crystal, case, functional, remark, ΔE_ads (negative for stable adsorption) [eV]
atomic I adsorbed on Ru(0001) precovered with 3.1 Me-amd per nm², "1.59 nm² cell, Me-amd: N,N'-dimethylacetamidinate", r2SCAN+rVV10//rev-vdW-DF2, the same calculation in rev-vdW-DF2 missed its lab check on clean surfaces, -3.42